Simulation summary

r²SCAN+rVV10 run on platinum tin selenide (PtSnSe₄) (P3̄m1, no. 164) (remark: doubtful: it relaxed to a cell whose proportions differ from the given one's by over 8%) finished: energy of formation = -0.44 eV per atom
PET-MAD-S 1.6 (machine-learned potential) run on Zn6SeTe5 (Cmmm) finished: energy of formation = -0.30 eV per atom
PBE+D3 run on magnesium zinc oxide (MgZn₂O₃) (P6₃mc, no. 186) finished: energy of formation = -1.88 eV per atom
PBE+D3(BJ) run on Sb₂Te₃ (Immm, no. 71) finished: energy of formation = -0.01 eV per atom [expt.: Sb2Te3 (rhombohedral, R-3m): formation enthalpy = -56.5 kJ/mol (298 K)]
GGA-PBEsol run on In₂AlP₂As (P3m1, no. 156) finished: energy of formation = -0.27 eV per atom
revPBE run on Ca5Ge3H (I4/mcm) (remark: doubtful: it includes the strain energy of another functional's geometry) finished: energy of formation = -0.59 eV per atom
GGA-PBEsol run on In₃PAs₂ (I4̄m2, no. 119) finished: energy of formation = -0.20 eV per atom
SevenNet-0 (machine-learned potential) run on TiPtSSe₃ (P3m1, no. 156) (remark: doubtful: it includes the strain energy of another functional's geometry) finished: energy of formation = -0.77 eV per atom
GGA-PBEsol run on Mg₃PSb (P3m1, no. 156) finished: energy of formation = -0.47 eV per atom
r²SCAN run on IrNi₃GeSi₃ (Pm, no. 6) (remark: doubtful: it includes the strain energy of another functional's geometry) finished: energy of formation = -0.48 eV per atom
GGA-PBEsol run on TaSiGe₂ (P4̄m2, no. 115) finished: energy of formation = 0.71 eV per atom
vdW-DF-cx run on tungsten niobium aluminum nitride (WNbAlN₃) (P6̄2m, no. 189) (remark: doubtful: it includes the strain energy of another functional's geometry) finished: energy of formation = -1.01 eV per atom